Calculations on the (111) surface of NiRuGa2 [P4/mmm] (ending in NiRuGa2 over NiRuGa2) with r2SCAN yield a work function Φ of 4.89 eV.

Calculations on a (001)-oriented surface of AgNTe$_2$ [Cmmm, No. 65] (Te-terminated, with Ag beneath) with r2SCAN+rVV10 yield a work function Φ of 5.13 eV.

With r2SCAN, we obtain for the (10-10) surface of Dy2Co7B3 [P6/mmm] (ending in Dy4Co4 over CoB3) a work function Φ of 3.76 eV.

With r2SCAN, we obtain for a (001)-oriented surface of La$_2$PtCu [Pmc2$_1$, No. 26] (La-terminated, with Pt beneath) a work function Φ of 2.28 eV.

Calculations on a (001)-oriented surface of LiSr$_2$Si$_3$ [Fddd, No. 70] (terminated by a half layer of Sr, with LiSi$_3$ beneath) with r2SCAN yield a work function Φ of 2.01 eV.

Calculations on a (132)-oriented surface of Cu$_2$SnO$_3$ [Imm2, No. 44] (Cu-terminated, with SnO$_2$ beneath) with r2SCAN yield a work function Φ of 4.90 eV.

With r2SCAN, we obtain for a (100)-oriented surface of Mg$_2$Ir$_5$SiB$_2$ [P4/mbm, No. 127] (Mg-terminated, with Ir beneath) a work function Φ of 4.62 eV.

Calculations on a (110)-oriented surface of quadruple perovskite BiMn$_7$O$_{12}$ [Cm, No. 8] (terminated by 2 O, with Mn$_4$O beneath) with r2SCAN yield a work function Φ of 5.27 eV.

With r2SCAN, we obtain for a (101)-oriented surface of Mg [I4/mmm, No. 139] (Mg-terminated, with Mg beneath) a work function Φ of 3.83 eV. In the lab, Mg (P63/mmc) shows a work function of 3.68 eV (polycrystal, photoelectric).

With r2SCAN, we obtain for a (110)-oriented surface of La$_2$Pd$_2$In [P4/mbm, No. 127] (terminated by a half layer of Pd, with La$_2$Pd$_2$ beneath) a work function Φ of 3.56 eV.

With r2SCAN, we obtain for the (20-23) surface of ErZnTl [P63/mmc] (ending in Zn over Er and Tl) a work function Φ of 3.66 eV.

Calculations on a (100)-oriented surface of ScCu$_4$In [F-43m, No. 216] (Sc-terminated, with 2 Cu beneath) with r2SCAN yield a work function Φ of 3.40 eV.

Calculations on a (10-10)-oriented surface of PtZn$_2$Ga [P6$_3$/mmc, No. 194] (terminated by a half layer of Ga, with PtZn$_2$ beneath) with r2SCAN yield a work function Φ of 4.28 eV.

With r2SCAN, we obtain for the (001) surface of Gd5In3O [I4/mcm] (ending in GdIn2 over 2 Gd) a work function Φ of 3.71 eV.

Calculations on a (0001)-oriented surface of CaYPd$_4$In$_2$ [P-6m2, No. 187] (Ca-terminated, with Pd beneath) with r2SCAN yield a work function Φ of 2.55 eV.

Calculations on a (110)-oriented surface of MgSi$_{16}$O$_{32}$ [P2/m, No. 10] (terminated by Si (out of Si$_2$O$_3$), with SiO$_3$ (out of Si$_2$O$_3$) and O beneath) with r2SCAN yield a work function Φ of 5.83 eV.

With r2SCAN, we obtain for the (10-1) surface of Hf2TiPd4As4 [Pm] (ending in Pd over Pd, As, Pd and Ti) a work function Φ of 4.25 eV.

With r2SCAN, we obtain for the (01-12) surface of SrCa2LaAu4 [R-3m] (ending in 2 Ca over 2 Au) a work function Φ of 2.64 eV.

With r2SCAN, we obtain for a (110)-oriented surface of Ca$_3$GaO [Pm-3m, No. 221] (terminated by 2 Ca, with CaGaO beneath) a work function Φ of 2.75 eV.

Calculations on a (001)-oriented surface of La$_3$Ti$_2$O$_7$ [I4/mmm, No. 139] (La-terminated, with O beneath) with r2SCAN yield a work function Φ of 2.82 eV.

With r2SCAN, we obtain for a (110)-oriented surface of ScRu$_3$C [Pm-3m, No. 221] (terminated by 2 Ru, with ScRuC beneath) a work function Φ of 4.38 eV.

With r2SCAN+rVV10, we obtain for a (111)-oriented surface of LaTe$_2$ [P4/nmm, No. 129] (La-terminated, with Te beneath) a work function Φ of 4.19 eV.

Calculations on the (110) surface of Hf3InB [Pm-3m] (ending in half a plane of Hf over HfInB) with r2SCAN yield a work function Φ of 2.80 eV.

Calculations on a (100)-oriented surface of FeB-type MnB (Mn-terminated, with B beneath) with r2SCAN yield a work function Φ of 3.41 eV.